Relaxed structures from a DFT study of the reaction N-H* + BF3 → N-BF2* + HF (first ligand exchange) on β-Si3N4(0001) with 6.0 NH2 and 6.0 NH per nm²

They can include metastable forms, forms that only their symmetry keeps from distorting, and reference structures, such as a clean host or a free molecule. Many lattices were held, and may come from another functional. Learned potentials proposed many of the starting structures, and made any amorphous part.

A slab (1 B, 3 F, 45 H, 69 N and 45 Si atoms), relaxed in r2SCAN+rVV10 with the first 60 atoms held:
163
Lattice="13.1581 0 0 -6.5791 11.3953 0 0 0 22.5" pbc="T T F"
H 10.907 0.976 6
H 6.859 1.361 6
H 1.971 1.461 6
H 4.328 4.775 6
H 0.28 5.159 6
H 8.55 5.26 6
H -2.251 8.573 6
H 6.859 8.958 6
H 1.971 9.058 6
H 4.546 1.866 6.36
H -0.657 2.727 6.36
H 9.268 3.005 6.359
H -2.033 5.664 6.36
H 5.922 6.525 6.36
H 2.69 6.803 6.359
H 4.546 9.463 6.36
H -0.657 10.323 6.36
H -3.89 10.602 6.359
N 8.772 0 7.197
Si 10.487 0.212 7.197
Si 7.731 1.378 7.197
Si 1.52 2.207 7.197
N -0.203 2.392 7.197
N 4.609 2.426 7.197
N 8.752 2.779 7.197
N 2.193 3.798 7.197
Si 3.908 4.011 7.197
Si 1.152 5.177 7.197
Si 8.099 6.006 7.197
N -1.97 6.225 7.197
N 6.376 6.19 7.197
N 2.173 6.577 7.197
N -4.386 7.597 7.197
Si -2.672 7.809 7.197
Si 7.731 8.975 7.197
Si 1.52 9.804 7.197
N -0.203 9.989 7.197
N 4.609 10.023 7.197
N -4.406 10.375 7.197
N 4.386 0 8.649
N 10.985 1.02 8.649
N 1.97 1.372 8.649
N 6.782 1.406 8.649
Si 5.059 1.591 8.649
Si -1.152 2.42 8.649
Si 9.251 3.586 8.649
N -2.193 3.798 8.649
N 4.406 4.818 8.649
N 0.203 5.205 8.649
N 8.549 5.171 8.649
Si -1.52 5.39 8.649
Si 5.427 6.218 8.649
Si 2.672 7.384 8.649
N 4.386 7.597 8.649
N -2.173 8.617 8.649
N 1.97 8.969 8.649
N 6.782 9.003 8.649
Si 5.059 9.188 8.649
Si -1.152 10.017 8.649
Si -3.908 11.183 8.649
Si 10.489 0.207 10.102
Si 7.738 1.393 10.104
Si 1.504 2.207 10.103
N -0.221 2.391 10.096
N 4.618 2.41 10.096
N 8.76 2.793 10.093
N 2.191 3.797 10.124
Si 3.912 3.994 10.099
Si 1.157 5.186 10.101
Si 8.088 6.008 10.1
N -1.961 6.214 10.094
N 6.363 6.188 10.092
N 2.182 6.588 10.092
N -4.386 7.598 10.123
Si -2.666 7.798 10.103
Si 7.74 8.987 10.101
Si 1.505 9.807 10.094
N -0.22 9.983 10.101
N 4.611 10.012 10.099
N -4.4 10.392 10.096
N 2.191 11.394 10.123
Si 5.419 6.199 11.548
Si 2.68 7.394 11.543
N 10.97 1.018 11.553
N 1.952 1.379 11.557
N 6.8 1.416 11.557
Si 5.084 1.585 11.56
Si -1.167 2.412 11.558
Si 9.248 3.605 11.555
N -2.191 3.806 11.648
N 4.403 4.803 11.55
N 0.218 5.227 11.557
N 8.534 5.179 11.552
Si -1.504 5.393 11.559
N 4.394 7.593 11.64
N -2.18 8.601 11.557
N 1.963 8.972 11.55
N 6.797 9.008 11.558
Si 5.079 9.183 11.551
Si -1.168 9.997 11.563
Si -3.91 11.203 11.557
N -2.189 11.393 11.653
N -0.16 2.418 12.94
N 4.57 2.458 12.933
N 8.743 2.737 12.931
N 6.424 6.207 12.931
N -2.003 6.266 12.938
N 2.201 6.522 12.946
N 4.573 10.063 12.927
N -4.41 10.333 12.942
Si 10.481 0.238 13.027
Si 7.714 1.38 13.04
Si 1.537 2.213 13.021
Si 3.897 4.018 13.012
Si 1.138 5.163 13.023
Si 8.121 6.001 13.021
Si -2.683 7.828 13.031
Si 7.736 8.962 13.013
Si 1.529 9.846 12.974
N -0.158 9.975 12.951
N 8.774 0.007 13.164
N 2.191 3.805 13.17
N 8.765 7.593 13.165
H 4.185 1.827 13.636
H 9.471 2.731 13.645
H -0.503 3.09 13.629
H 3.013 6.36 13.554
H -3.645 10.275 13.617
H -2.357 5.633 13.654
H 6.028 6.804 13.652
H -0.535 10.568 13.689
H 4.894 9.609 13.776
H 1.905 7.888 14.119
N 6.764 1.335 14.448
N 2.112 1.397 14.426
N 4.326 4.939 14.413
N 0.151 5.114 14.433
N 8.668 5.184 14.433
N -2.295 8.735 14.441
N 2.008 8.88 14.419
N 10.914 1.088 14.45
N 6.756 8.966 14.46
H 1.847 0.433 14.57
H 11.874 1.341 14.625
H 8.343 4.245 14.619
H 5.312 5.077 14.593
H -0.427 5.927 14.609
H 3.008 9.005 14.57
H 6.075 2.035 14.663
H -1.331 8.795 14.744
H 6.533 9.881 14.837
H 7.027 0.745 15.223
H 7.154 8.408 15.205
H -2.871 8.489 15.237
H 10.402 0.86 15.292
H 2.081 1.929 15.285
H 3.838 4.671 15.258
H 0.677 4.9 15.272
H 8.729 5.736 15.277
B 1.274 9.034 15.847
F 0.283 8.055 15.887
F 0.705 10.304 15.933
F 2.239 8.842 16.812

A slab (1 B, 3 F, 45 H, 69 N and 45 Si atoms), relaxed in r2SCAN+rVV10 with the first 60 atoms held:
163
Lattice="13.1581 0 0 -6.5791 11.3953 0 0 0 22.5" pbc="T T F"
H 10.907 0.976 6
H 6.859 1.361 6
H 1.971 1.461 6
H 4.328 4.775 6
H 0.28 5.159 6
H 8.55 5.26 6
H -2.251 8.573 6
H 6.859 8.958 6
H 1.971 9.058 6
H 4.546 1.866 6.36
H -0.657 2.727 6.36
H 9.268 3.005 6.359
H -2.033 5.664 6.36
H 5.922 6.525 6.36
H 2.69 6.803 6.359
H 4.546 9.463 6.36
H -0.657 10.323 6.36
H -3.89 10.602 6.359
N 8.772 0 7.197
Si 10.487 0.212 7.197
Si 7.731 1.378 7.197
Si 1.52 2.207 7.197
N -0.203 2.392 7.197
N 4.609 2.426 7.197
N 8.752 2.779 7.197
N 2.193 3.798 7.197
Si 3.908 4.011 7.197
Si 1.152 5.177 7.197
Si 8.099 6.006 7.197
N -1.97 6.225 7.197
N 6.376 6.19 7.197
N 2.173 6.577 7.197
N -4.386 7.597 7.197
Si -2.672 7.809 7.197
Si 7.731 8.975 7.197
Si 1.52 9.804 7.197
N -0.203 9.989 7.197
N 4.609 10.023 7.197
N -4.406 10.375 7.197
N 4.386 0 8.649
N 10.985 1.02 8.649
N 1.97 1.372 8.649
N 6.782 1.406 8.649
Si 5.059 1.591 8.649
Si -1.152 2.42 8.649
Si 9.251 3.586 8.649
N -2.193 3.798 8.649
N 4.406 4.818 8.649
N 0.203 5.205 8.649
N 8.549 5.171 8.649
Si -1.52 5.39 8.649
Si 5.427 6.218 8.649
Si 2.672 7.384 8.649
N 4.386 7.597 8.649
N -2.173 8.617 8.649
N 1.97 8.969 8.649
N 6.782 9.003 8.649
Si 5.059 9.188 8.649
Si -1.152 10.017 8.649
Si -3.908 11.183 8.649
Si 10.49 0.204 10.101
Si 7.738 1.39 10.103
Si 1.505 2.208 10.102
N -0.22 2.394 10.095
N 4.617 2.412 10.095
N 8.762 2.79 10.095
N 2.191 3.799 10.127
Si 3.912 3.997 10.1
Si 1.157 5.188 10.103
Si 8.086 6.007 10.101
N -1.96 6.213 10.096
N 6.361 6.189 10.092
N 2.183 6.589 10.094
N -4.385 7.596 10.122
Si -2.666 7.797 10.101
Si 7.741 8.986 10.098
Si 1.503 9.802 10.102
N -0.22 9.985 10.1
N 4.612 10.012 10.092
N -4.4 10.391 10.093
N 2.191 11.392 10.129
Si 2.678 7.394 11.549
N 6.794 9.009 11.546
Si 5.081 9.184 11.543
N 10.983 1.01 11.552
N 1.953 1.379 11.555
N 6.794 1.415 11.556
Si 5.076 1.584 11.557
Si -1.164 2.414 11.558
Si 9.247 3.603 11.557
N 4.409 4.8 11.553
N 0.219 5.232 11.561
N 8.53 5.174 11.553
Si -1.504 5.396 11.565
Si 5.42 6.201 11.553
N 4.392 7.597 11.646
N -2.18 8.604 11.553
N 1.948 8.964 11.565
Si -1.171 10.002 11.561
Si -3.917 11.2 11.557
N -2.192 3.806 11.652
N -2.195 11.394 11.651
N -0.157 2.423 12.938
N 4.575 2.45 12.942
N 8.746 2.729 12.936
N 6.418 6.207 12.937
N -2.009 6.273 12.942
N 4.578 10.068 12.916
N -4.423 10.329 12.936
Si 10.476 0.238 13.019
Si 7.717 1.368 13.024
Si 1.538 2.211 13.019
Si 3.903 4.015 13.016
Si 1.145 5.163 13.025
Si 8.115 6.002 13.018
N 2.214 6.517 12.952
Si -2.699 7.835 13.02
Si 7.717 8.962 13.011
Si 1.525 9.831 13.004
N -0.167 9.999 12.951
N 8.771 0.002 13.163
N 2.197 3.801 13.171
N 8.755 7.595 13.162
H 3.035 6.332 13.541
H 4.16 1.819 13.629
H 9.493 2.698 13.631
H -0.497 3.099 13.624
H -2.385 5.64 13.649
H 6.07 6.877 13.622
H -3.661 10.267 13.617
H -0.518 10.661 13.645
H 4.412 9.438 13.691
H 2.134 7.919 14.168
N 10.908 1.12 14.429
N 6.739 1.266 14.437
N 2.11 1.387 14.422
N 4.326 4.942 14.41
N 0.152 5.102 14.43
N 8.68 5.18 14.424
N -2.335 8.774 14.419
N 1.999 8.907 14.432
N 6.716 8.905 14.426
H 1.819 0.43 14.564
H 11.879 1.353 14.578
H 6.076 2.004 14.628
H 8.364 4.234 14.586
H 5.303 5.146 14.569
H -0.454 5.893 14.608
H -1.366 8.907 14.664
H 6.198 9.742 14.657
H -2.834 8.455 15.241
H 7.192 8.555 15.249
H 10.441 0.841 15.281
H 7.23 0.97 15.271
H 2.07 1.921 15.28
H 3.855 4.681 15.267
H 0.664 4.874 15.274
H 8.687 5.724 15.276
H 0.632 8.287 15.355
B 2.607 9.319 15.632
F 0.037 7.933 16.012
F 2.499 10.565 16.101
F 3.303 8.475 16.39

A slab (1 B, 3 F, 45 H, 69 N and 45 Si atoms), relaxed in r2SCAN+rVV10 with the first 60 atoms held:
163
Lattice="13.1581 0 0 -6.5791 11.3953 0 0 0 22.5" pbc="T T F"
H 10.907 0.976 6
H 6.859 1.361 6
H 1.971 1.461 6
H 4.328 4.775 6
H 0.28 5.159 6
H 8.55 5.26 6
H -2.251 8.573 6
H 6.859 8.958 6
H 1.971 9.058 6
H 4.546 1.866 6.36
H -0.657 2.727 6.36
H 9.269 3.005 6.359
H -2.033 5.664 6.36
H 5.922 6.525 6.36
H 2.689 6.803 6.359
H 4.546 9.463 6.36
H -0.657 10.323 6.36
H -3.89 10.602 6.359
N 8.772 0 7.197
Si 10.487 0.212 7.197
Si 7.731 1.379 7.197
Si 1.52 2.207 7.197
N -0.203 2.392 7.197
N 4.609 2.426 7.197
N 8.752 2.779 7.197
N 2.193 3.798 7.197
Si 3.908 4.011 7.197
Si 1.152 5.177 7.197
Si 8.099 6.006 7.197
N -1.97 6.225 7.197
N 6.376 6.191 7.197
N 2.173 6.577 7.197
N -4.386 7.597 7.197
Si -2.672 7.809 7.197
Si 7.731 8.975 7.197
Si 1.52 9.804 7.197
N -0.203 9.989 7.197
N 4.609 10.023 7.197
N -4.406 10.375 7.197
N 4.386 0 8.649
N 10.985 1.02 8.649
N 1.97 1.372 8.649
N 6.783 1.406 8.649
Si 5.059 1.591 8.649
Si -1.152 2.42 8.649
Si 9.251 3.586 8.649
N -2.193 3.799 8.649
N 4.406 4.818 8.649
N 0.203 5.205 8.649
N 8.549 5.171 8.649
Si -1.52 5.389 8.649
Si 5.427 6.218 8.649
Si 2.672 7.384 8.649
N 4.386 7.597 8.649
N -2.173 8.617 8.649
N 1.97 8.969 8.649
N 6.782 9.003 8.649
Si 5.059 9.188 8.649
Si -1.152 10.017 8.649
Si -3.908 11.183 8.649
N 8.771 0 10.119
Si 10.491 0.207 10.102
Si 7.738 1.393 10.102
Si 1.505 2.207 10.102
N -0.22 2.392 10.095
N 4.618 2.411 10.096
N 8.761 2.794 10.095
N 2.192 3.798 10.127
Si 3.913 3.995 10.1
Si 1.157 5.185 10.101
Si 8.089 6.007 10.101
N -1.961 6.213 10.094
N 6.363 6.188 10.092
N 2.181 6.587 10.091
N -4.385 7.598 10.126
Si -2.665 7.798 10.103
Si 7.74 8.987 10.102
Si 1.507 9.809 10.089
N -0.218 9.984 10.097
N 4.613 10.01 10.1
N -4.399 10.391 10.096
Si 5.42 6.199 11.55
Si 2.677 7.391 11.544
N 1.97 8.972 11.54
N 10.974 1.016 11.553
N 1.955 1.38 11.556
N 6.799 1.419 11.555
Si 5.083 1.588 11.56
Si -1.165 2.41 11.558
Si 9.246 3.603 11.559
N -2.192 3.803 11.649
N 4.407 4.802 11.552
N 0.215 5.224 11.555
N 8.533 5.178 11.554
Si -1.506 5.39 11.558
N 4.392 7.589 11.642
N -2.173 8.601 11.558
N 6.799 9.007 11.56
Si 5.079 9.18 11.552
Si -1.165 10.001 11.559
Si -3.908 11.204 11.556
N 4.391 -0.001 11.653
N -0.158 2.415 12.939
N 4.576 2.46 12.938
N 8.743 2.737 12.94
N 6.427 6.212 12.932
N -2.011 6.259 12.939
N 2.184 6.528 12.941
N -0.15 9.984 12.94
N 4.568 10.056 12.928
N -4.408 10.334 12.941
Si 10.486 0.237 13.028
Si 7.718 1.373 13.031
Si 1.539 2.212 13.022
Si 3.899 4.022 13.016
Si 1.14 5.162 13.019
Si 8.123 6.004 13.022
Si -2.675 7.831 13.033
Si 7.739 8.963 13.016
Si 1.538 9.851 12.954
N 8.779 0.009 13.135
N 2.193 3.805 13.172
N -4.386 7.595 13.176
H 4.185 1.828 13.638
H 9.482 2.707 13.643
H -0.503 3.083 13.631
H -2.415 5.624 13.629
H 2.972 6.409 13.584
H 6.033 6.816 13.649
H -3.643 10.276 13.617
H -0.498 10.618 13.66
H 4.888 9.609 13.78
H 1.65 7.965 14.31
N 6.752 1.267 14.435
N 2.115 1.395 14.425
N 4.329 4.942 14.417
N 0.147 5.106 14.427
N 8.677 5.184 14.431
N -2.274 8.737 14.437
H 3.021 8.809 14.427
N 2.005 8.922 14.434
N 10.904 1.087 14.455
N 6.756 8.969 14.46
H 1.844 0.433 14.568
H 11.867 1.337 14.623
H 8.367 4.238 14.604
H 5.315 5.08 14.596
H -0.522 5.853 14.558
H 6.086 1.986 14.67
H -1.32 8.966 14.684
H 6.511 9.884 14.822
H 7.131 0.79 15.242
H 7.162 8.43 15.215
H 10.429 0.758 15.288
H 2.079 1.927 15.285
H 3.845 4.667 15.263
H 0.645 4.914 15.287
H 8.717 5.73 15.28
H -2.805 8.501 15.264
B 1.616 9.483 15.901
F 0.273 9.851 15.87
F 2.431 10.583 16.151
F 1.848 8.452 16.785

A slab (1 B, 3 F, 45 H, 69 N and 45 Si atoms), relaxed in r2SCAN+rVV10 with the first 60 atoms held:
163
Lattice="13.1581 0 0 -6.5791 11.3953 0 0 0 22.5" pbc="T T F"
H 10.907 0.976 6
H 6.859 1.361 6
H 1.971 1.461 6
H 4.328 4.775 6
H 0.28 5.159 6
H 8.55 5.26 6
H -2.251 8.573 6
H 6.859 8.958 6
H 1.971 9.058 6
H 4.546 1.866 6.36
H -0.657 2.727 6.36
H 9.269 3.005 6.359
H -2.033 5.664 6.36
H 5.922 6.525 6.36
H 2.689 6.803 6.359
H 4.546 9.463 6.36
H -0.657 10.323 6.36
H -3.89 10.602 6.359
N 8.772 0 7.197
Si 10.487 0.212 7.197
Si 7.731 1.379 7.197
Si 1.52 2.207 7.197
N -0.203 2.392 7.197
N 4.609 2.426 7.197
N 8.752 2.779 7.197
N 2.193 3.798 7.197
Si 3.908 4.011 7.197
Si 1.152 5.177 7.197
Si 8.099 6.006 7.197
N -1.97 6.225 7.197
N 6.376 6.191 7.197
N 2.173 6.577 7.197
N -4.386 7.597 7.197
Si -2.672 7.809 7.197
Si 7.731 8.975 7.197
Si 1.52 9.804 7.197
N -0.203 9.989 7.197
N 4.609 10.023 7.197
N -4.406 10.375 7.197
N 4.386 0 8.649
N 10.985 1.02 8.649
N 1.97 1.372 8.649
N 6.783 1.406 8.649
Si 5.059 1.591 8.649
Si -1.152 2.42 8.649
Si 9.251 3.586 8.649
N -2.193 3.799 8.649
N 4.406 4.818 8.649
N 0.203 5.205 8.649
N 8.549 5.171 8.649
Si -1.52 5.389 8.649
Si 5.427 6.218 8.649
Si 2.672 7.384 8.649
N 4.386 7.597 8.649
N -2.173 8.617 8.649
N 1.97 8.969 8.649
N 6.782 9.003 8.649
Si 5.059 9.188 8.649
Si -1.152 10.017 8.649
Si -3.908 11.183 8.649
Si 10.493 0.203 10.103
Si 7.739 1.391 10.103
Si 1.504 2.21 10.101
N -0.22 2.395 10.095
N 4.617 2.414 10.093
N 8.763 2.791 10.095
N 2.191 3.801 10.128
Si 3.913 3.998 10.1
Si 1.157 5.189 10.103
Si 8.088 6.006 10.101
N -1.958 6.213 10.095
N 6.363 6.187 10.091
N 2.182 6.589 10.093
N -4.384 7.597 10.127
Si -2.664 7.796 10.102
Si 7.739 8.986 10.102
Si 1.504 9.804 10.096
N -0.22 9.988 10.095
N 4.613 10.008 10.095
N -4.402 10.392 10.094
N 2.191 11.391 10.127
Si 2.683 7.389 11.547
Si -1.18 10.014 11.548
N 4.377 0.007 11.641
N 10.985 1.007 11.554
N 1.95 1.385 11.556
N 6.796 1.42 11.555
Si 5.077 1.59 11.556
Si -1.164 2.409 11.559
Si 9.248 3.602 11.558
N -2.19 3.803 11.649
N 4.412 4.798 11.553
N 0.221 5.239 11.564
N 8.532 5.174 11.554
Si -1.504 5.391 11.562
Si 5.423 6.199 11.551
N 4.395 7.592 11.635
N -2.168 8.602 11.557
N 1.941 8.957 11.561
N 6.796 9.01 11.554
Si 5.08 9.18 11.552
Si -3.922 11.205 11.556
N -0.158 2.423 12.939
N 4.575 2.451 12.942
N 8.751 2.729 12.94
N 6.422 6.212 12.934
N -2.02 6.261 12.942
N -0.179 10.047 12.937
N 4.549 10.047 12.917
N -4.421 10.332 12.934
Si 10.483 0.229 13.024
Si 7.721 1.373 13.026
Si 1.536 2.215 13.023
Si 3.906 4.017 13.018
Si 1.152 5.169 13.026
Si 8.117 6.005 13.019
N 2.227 6.521 12.956
Si -2.692 7.832 13.021
Si 7.718 8.964 13.024
Si 1.511 9.853 12.967
N 8.774 0 13.147
N 2.199 3.806 13.174
N 8.765 7.597 13.173
H 3.049 6.333 13.543
H 4.167 1.819 13.632
H 9.501 2.68 13.632
H -0.506 3.083 13.635
H -2.449 5.627 13.619
H 6.079 6.893 13.614
H -3.673 10.294 13.628
H -0.481 10.792 13.575
H 4.431 9.478 13.748
H 2.128 7.944 14.2
N 10.888 1.114 14.439
N 6.743 1.244 14.433
N 2.107 1.388 14.425
N 4.331 4.945 14.409
N 0.151 5.119 14.425
N 8.685 5.181 14.424
N -2.281 8.754 14.417
N 6.734 8.879 14.435
H -0.552 5.84 14.525
N 1.765 8.871 14.484
H -1.348 9.115 14.535
H 1.784 0.442 14.574
H 11.864 1.318 14.6
H 8.383 4.229 14.577
H 5.307 5.159 14.561
H 6.091 1.98 14.659
H 6.123 9.637 14.702
H 0.811 8.631 14.764
H 7.218 0.873 15.249
H 10.447 0.741 15.274
H 2.065 1.929 15.279
H 3.866 4.687 15.27
H 0.637 4.957 15.297
H 8.658 5.719 15.279
H -2.704 8.478 15.291
H 7.186 8.491 15.251
F 3.836 9.47 15.627
B 2.46 9.397 15.841
F 1.933 10.652 16.133
F 2.147 8.47 16.812

A slab (1 B, 3 F, 45 H, 69 N and 45 Si atoms), relaxed in r2SCAN+rVV10 with the first 60 atoms held:
163
Lattice="13.1581 0 0 -6.5791 11.3953 0 0 0 22.5" pbc="T T F"
H 10.907 0.976 6
H 6.859 1.361 6
H 1.971 1.461 6
H 4.328 4.775 6
H 0.28 5.159 6
H 8.55 5.26 6
H -2.251 8.573 6
H 6.859 8.958 6
H 1.971 9.058 6
H 4.546 1.866 6.36
H -0.657 2.727 6.36
H 9.268 3.005 6.359
H -2.033 5.664 6.36
H 5.922 6.525 6.36
H 2.69 6.803 6.359
H 4.546 9.463 6.36
H -0.657 10.323 6.36
H -3.89 10.602 6.359
N 8.772 0 7.197
Si 10.487 0.212 7.197
Si 7.731 1.378 7.197
Si 1.52 2.207 7.197
N -0.203 2.392 7.197
N 4.609 2.426 7.197
N 8.752 2.779 7.197
N 2.193 3.798 7.197
Si 3.908 4.011 7.197
Si 1.152 5.177 7.197
Si 8.099 6.006 7.197
N -1.97 6.225 7.197
N 6.376 6.19 7.197
N 2.173 6.577 7.197
N -4.386 7.597 7.197
Si -2.672 7.809 7.197
Si 7.731 8.975 7.197
Si 1.52 9.804 7.197
N -0.203 9.989 7.197
N 4.609 10.023 7.197
N -4.406 10.375 7.197
N 4.386 0 8.649
N 10.985 1.02 8.649
N 1.97 1.372 8.649
N 6.782 1.406 8.649
Si 5.059 1.591 8.649
Si -1.152 2.42 8.649
Si 9.251 3.586 8.649
N -2.193 3.798 8.649
N 4.406 4.818 8.649
N 0.203 5.205 8.649
N 8.549 5.171 8.649
Si -1.52 5.39 8.649
Si 5.427 6.218 8.649
Si 2.672 7.384 8.649
N 4.386 7.597 8.649
N -2.173 8.617 8.649
N 1.97 8.969 8.649
N 6.782 9.003 8.649
Si 5.059 9.188 8.649
Si -1.152 10.017 8.649
Si -3.908 11.183 8.649
N 8.77 0 10.119
Si 10.49 0.207 10.102
Si 7.738 1.393 10.102
Si 1.505 2.207 10.103
N -0.22 2.392 10.095
N 4.617 2.411 10.096
N 8.76 2.794 10.095
N 2.192 3.798 10.127
Si 3.913 3.995 10.1
Si 1.157 5.185 10.101
Si 8.089 6.007 10.101
N -1.961 6.213 10.094
N 6.363 6.188 10.092
N 2.181 6.587 10.091
N -4.385 7.598 10.126
Si -2.665 7.798 10.104
Si 7.74 8.987 10.103
Si 1.507 9.809 10.089
N -0.218 9.984 10.097
N 4.612 10.011 10.1
N -4.4 10.392 10.097
Si 2.677 7.391 11.545
N 1.97 8.972 11.54
N 10.975 1.016 11.552
N 1.955 1.38 11.557
N 6.799 1.419 11.555
Si 5.082 1.588 11.561
Si -1.165 2.411 11.558
Si 9.246 3.603 11.559
N 4.406 4.801 11.552
N 0.216 5.225 11.556
N 8.533 5.178 11.555
Si -1.506 5.39 11.559
Si 5.42 6.198 11.55
N 4.392 7.589 11.642
N -2.173 8.6 11.559
N 6.798 9.007 11.561
Si 5.078 9.18 11.552
Si -1.164 10 11.56
Si -3.909 11.204 11.557
N 4.391 -0.001 11.654
N -2.192 3.803 11.65
N -0.159 2.415 12.94
N 4.577 2.458 12.941
N 8.743 2.737 12.941
N 6.426 6.212 12.932
N -2.012 6.259 12.94
N 2.184 6.529 12.943
N -0.149 9.983 12.941
N 4.57 10.056 12.929
N -4.408 10.334 12.942
Si 10.488 0.236 13.026
Si 7.719 1.373 13.029
Si 1.538 2.213 13.022
Si 3.9 4.021 13.017
Si 1.14 5.163 13.021
Si 8.122 6.005 13.022
Si -2.676 7.831 13.033
Si 7.739 8.963 13.017
Si 1.538 9.852 12.953
N 8.781 0.009 13.129
N 2.193 3.805 13.173
N 8.771 7.595 13.176
H 4.181 1.827 13.638
H 9.486 2.702 13.64
H -0.503 3.083 13.632
H -2.417 5.624 13.63
H 2.975 6.407 13.583
H 6.03 6.813 13.65
H -3.642 10.273 13.617
H -0.497 10.618 13.662
H 4.905 9.614 13.778
H 1.679 7.965 14.304
N 6.755 1.257 14.436
N 2.114 1.395 14.426
N 4.33 4.941 14.417
N 0.147 5.107 14.428
N 8.673 5.184 14.431
N -2.276 8.737 14.437
H 3.032 8.84 14.427
N 2.014 8.929 14.434
N 10.903 1.085 14.455
N 6.756 8.971 14.461
H 1.847 0.432 14.569
H 11.865 1.334 14.629
H 8.369 4.235 14.599
H 5.316 5.074 14.599
H -0.521 5.855 14.559
H 6.091 1.977 14.674
H -1.322 8.959 14.688
H 6.519 9.884 14.832
H 7.168 0.813 15.247
H 7.153 8.42 15.213
H 10.421 0.761 15.286
H 2.079 1.927 15.285
H 3.843 4.67 15.262
H 0.645 4.916 15.288
H 8.705 5.726 15.283
H -2.81 8.5 15.262
B 1.609 9.474 15.902
F 0.245 9.747 15.89
F 2.348 10.631 16.135
F 1.93 8.469 16.789

A slab (1 B, 3 F, 45 H, 69 N and 45 Si atoms), relaxed in r2SCAN+rVV10 with the first 60 atoms held:
163
Lattice="13.1581 0 0 -6.5791 11.3953 0 0 0 22.5" pbc="T T F"
H 10.907 0.976 6
H 6.859 1.361 6
H 1.971 1.461 6
H 4.328 4.775 6
H 0.28 5.159 6
H 8.55 5.26 6
H -2.251 8.573 6
H 6.859 8.958 6
H 1.971 9.058 6
H 4.546 1.866 6.36
H -0.657 2.727 6.36
H 9.269 3.005 6.359
H -2.033 5.664 6.36
H 5.922 6.525 6.36
H 2.689 6.803 6.359
H 4.546 9.463 6.36
H -0.657 10.323 6.36
H -3.89 10.602 6.359
N 8.772 0 7.197
Si 10.487 0.212 7.197
Si 7.731 1.379 7.197
Si 1.52 2.207 7.197
N -0.203 2.392 7.197
N 4.609 2.426 7.197
N 8.752 2.779 7.197
N 2.193 3.798 7.197
Si 3.908 4.011 7.197
Si 1.152 5.177 7.197
Si 8.099 6.006 7.197
N -1.97 6.225 7.197
N 6.376 6.191 7.197
N 2.173 6.577 7.197
N -4.386 7.597 7.197
Si -2.672 7.809 7.197
Si 7.731 8.975 7.197
Si 1.52 9.804 7.197
N -0.203 9.989 7.197
N 4.609 10.023 7.197
N -4.406 10.375 7.197
N 4.386 0 8.649
N 10.985 1.02 8.649
N 1.97 1.372 8.649
N 6.783 1.406 8.649
Si 5.059 1.591 8.649
Si -1.152 2.42 8.649
Si 9.251 3.586 8.649
N -2.193 3.799 8.649
N 4.406 4.818 8.649
N 0.203 5.205 8.649
N 8.549 5.171 8.649
Si -1.52 5.389 8.649
Si 5.427 6.218 8.649
Si 2.672 7.384 8.649
N 4.386 7.597 8.649
N -2.173 8.617 8.649
N 1.97 8.969 8.649
N 6.782 9.003 8.649
Si 5.059 9.188 8.649
Si -1.152 10.017 8.649
Si -3.908 11.183 8.649
N 8.771 0.001 10.118
Si 10.491 0.207 10.102
Si 7.738 1.393 10.102
Si 1.505 2.207 10.102
N -0.219 2.392 10.095
N 4.617 2.411 10.096
N 8.761 2.794 10.095
N 2.192 3.798 10.127
Si 3.913 3.995 10.1
Si 1.157 5.185 10.101
Si 8.089 6.007 10.1
N -1.961 6.213 10.094
N 6.363 6.189 10.092
N 2.181 6.587 10.091
N -4.385 7.598 10.125
Si -2.665 7.798 10.103
Si 7.74 8.987 10.102
Si 1.507 9.809 10.088
N -0.218 9.984 10.097
N 4.612 10.01 10.1
N -4.399 10.391 10.096
Si 5.42 6.198 11.549
Si 2.677 7.392 11.545
N 1.971 8.972 11.54
N 10.975 1.017 11.551
N 1.955 1.38 11.556
N 6.799 1.419 11.554
Si 5.083 1.588 11.56
Si -1.165 2.411 11.557
Si 9.247 3.604 11.558
N -2.192 3.803 11.65
N 4.406 4.801 11.552
N 0.216 5.225 11.556
N 8.534 5.179 11.554
Si -1.505 5.39 11.558
N 4.392 7.589 11.642
N -2.174 8.601 11.558
N 6.798 9.006 11.56
Si 5.078 9.179 11.552
Si -1.165 10 11.559
Si -3.909 11.204 11.556
N 4.391 -0.001 11.653
N -0.159 2.414 12.939
N 4.579 2.459 12.94
N 8.742 2.739 12.94
N 6.426 6.21 12.931
N -2.009 6.26 12.939
N 2.184 6.531 12.944
N -0.15 9.982 12.94
N 4.57 10.056 12.929
N -4.409 10.335 12.941
Si 10.487 0.236 13.025
Si 7.719 1.373 13.029
Si 1.538 2.213 13.021
Si 3.9 4.021 13.016
Si 1.141 5.164 13.02
Si 8.123 6.004 13.021
Si -2.676 7.831 13.032
Si 7.74 8.963 13.015
Si 1.538 9.853 12.952
N 8.781 0.01 13.126
N 2.194 3.806 13.172
N 8.771 7.594 13.173
H 4.188 1.827 13.64
H 9.481 2.709 13.642
H -0.504 3.08 13.632
H -2.408 5.625 13.631
H 2.974 6.41 13.584
H -3.643 10.275 13.616
H 6.027 6.805 13.652
H -0.5 10.611 13.664
H 4.916 9.62 13.777
H 1.678 7.97 14.311
N 6.757 1.258 14.437
N 2.113 1.396 14.426
N 4.33 4.94 14.418
N 0.149 5.107 14.428
N 8.674 5.186 14.432
N -2.278 8.736 14.436
H 3.029 8.848 14.437
N 2.01 8.935 14.438
N 10.902 1.083 14.455
N 6.759 8.974 14.461
H 1.846 0.433 14.57
H 11.864 1.331 14.632
H 8.364 4.242 14.611
H 5.316 5.07 14.601
H -0.514 5.858 14.567
H 6.097 1.979 14.678
H -1.326 8.954 14.696
H 6.542 9.891 14.836
H 7.172 0.811 15.245
H 7.148 8.412 15.209
H 10.415 0.762 15.285
H 2.079 1.928 15.285
H 3.841 4.669 15.261
H 0.648 4.906 15.286
H 8.723 5.735 15.279
H -2.821 8.506 15.258
B 1.592 9.483 15.901
F 0.221 9.725 15.884
F 2.302 10.659 16.127
F 1.932 8.492 16.795
